amorphous InGaZnO_x (In/Ga/Zn molar ratio 1/1/4), O atom (bonded to 1 In, 2 Ga and 1 Zn at 1.91 to 2.28 Å), defect-free, quenched sample 6; LAK on r2SCAN geometries (remark: such values missed their lab check; a learned potential made the glass); quadrupole coupling C_Q of ¹⁷O 2.28 MHz
SiO2 (amorphous, surface OH: 4.1 nm⁻²), band of the bend of OH bonded to Si (mixed with the motion of the slab's own bonds; the lower in wavenumber of 2 such; one mode per cell) at the reacting site before the step O-H* + SiPh(OMe)3 → O-SiPh(OMe)2* + MeOH, 1.5 nm² cell; DFT-PBEsol (remark: such values missed their lab check in r2SCAN+rVV10; one small patch, and a learned potential made the glass; less sure, as it couples to atoms that were held); harmonic wavenumber 812 cm-1
beta-Ga2O3, silicon atom occupying a gallium lattice site paired with a titanium atom occupying a gallium lattice site (Si(Ga)–Ti(Ga)), charge +1, at a 4-fold site of Ga and a 6-fold site of Ga, Cs symmetry, local vibrational mode: the 3rd highest of 4; DFT (r2SCAN) (remark: its lab check passed, but had no case like this); harmonic wavenumber 859 cm-1; harmonic wavenumber (³⁰Si in place of ²⁸Si at the defect's Si) 851 cm-1
niobium silicide NbSi2 in P6222, copper diffusion by exchange with a vacancy, on Nb's site, paired with a vacancy of Nb; PBEsol on r2SCAN geometries (remark: not checked against measurements; an upper bound; activation energies built on it missed their lab check); migration barrier (in all three dimensions) 4.51 eV; top of the highest hop in which the guest moves (above the lowest guest-vacancy pair) 4.32 eV
FeAl intermetallic in Pm-3m, in tension along [111], other stresses relaxed; DFT (r2SCAN) (remark: a lower, probably false magnetic state was set aside; run without spin, though a magnetic state lies lower at the highest stress); distance between the Fe-Al neighbours that the load stretches most (at 12.5% tensile strain) 2.767 Å; distance between the Fe-Al neighbours that the load stretches most (at 15% tensile strain) 2.828 Å
Ti2CN in I41/amd, B migration by the interstitial mechanism, at the highest saddle for diffusion in three dimensions, B next to 1 N and 1 C; DFT (r2SCAN); shortest B-N distance 1.39 Å; shortest B-C distance 1.47 Å; distance of B from the nearest ideal N site 1.44 Å; length of B's hop 1.78 Å
indium phosphide InP in F-43m, interstitial Cu at the In core of the Lomer edge dislocation, Burgers vector 1/2⟨110⟩, line along ⟨110⟩, glide plane (001), core structure: 5/7 ring, one defect per 16.7 Å of line; HSE06 on r2SCAN geometries (remark: the same calculation in r2SCAN missed its lab check in Si; includes the potential of a charged line, which depends on the cell; the crystal between the cell's cores is strongly sheared); binding energy to the dislocation (positive if they attract, charge +1) 0.61 eV
the reaction SiH3CH3* → SiH2CH3* + H* on Ni-terminated δ-Ni2Si(100) (axes b < a < c) precovered with 7.6 CH3 per nm², 1.05 nm² cell; harmonic transition-state theory on r2SCAN+rVV10//rev-vdW-DF2 (remark: the same calculation in rev-vdW-DF2 missed its lab check on clean surfaces' barriers; the surface itself rearranges; the layer rearranges into a higher form than its reference, and a lower one may exist; the search may have missed a lower arrangement of the layer; getting through the layer probably has a higher barrier); log10 of the backward rate constant in s⁻¹ (300 °C, per site at unit coverages) 10.8